Computed values

HfV₃Nb₂N₆ in P3m1
functional: MACE-MPA-0 (machine-learned potential)
frequency of the lowest Γ-point optical mode (negative values denote imaginary frequencies): 24.84 1/cm